Computed values

Rh2PdAl3 in P4/mmm; rSCAN; electronic density of states near the Fermi level (within about 0.4 eV) 0.305 states/eV per atom